{"compound": "clean Ta(110) surface", "system": "surface Ta atom (bonded to 10 Ta, and to C and Ru of the adsorbate; level with the adsorbate-free surface's top heavy atom; one of 3 alike) beside the adsorbed product of the step Ru(dmbd)(CO)3 → Ru(dmbd)(CO)2* + CO* (dmbd = 2,3-dimethylbutadiene), coverage 0.81 per nm²", "method": "RPBE ΔSCF on r2SCAN+rVV10 geometries", "remark": "its lab check passed, but had no case like this; the product may have lower forms", "core-level Ta 4f7/2 binding energy (from the Fermi level, calibrated to one measured line) [eV]": 21.98, "core-level Ta 4f7/2 binding-energy shift (relative to the substrate's own line) [eV]": 0.42}